DFT results

HSE06 gives barium yttrium oxide (BaY2O4) (Pnma, #62) a calculated bandgap of 4.8 eV.
HSE06 predicts that sulfur tetrabromide (SBr4) (Fdd2, #43) has a calculated bandgap of 1.9 eV.